Simulation summary

We ran DFT (r2SCAN) on cubic FrCs₃At₄ [Im3̄m, No. 229] and found that its theoretical density is 5.694 g/cm3, its average distance from each atom to its closest neighbor is 4.106 Å, its lattice constant a is 9.482 Å, its avg. distance from Fr to its 8 NNs is 4.106 Å and its avg. distance from Cs to its 8 NNs is 4.106 Å.